DFT results

NaLaGe [Pnma, No. 62] by r²SCAN => energy of formation -0.58 eV per atom